PET-OMAD-S (machine-learned potential) predicts that fluorite-type cobalt disilicide ((001) plane strained biaxially by +2%) has an E_strained − E_unstrained of 8.715 meV/atom and an average in-plane normal stress (+ tensile, − compressive) of 5.344 GPa.

HSE06 gives zirconium copper germanide (ZrCu₂Ge₂) (#139) a lowest zone-center optical phonon frequency (negative if imaginary) of 79.37 1/cm.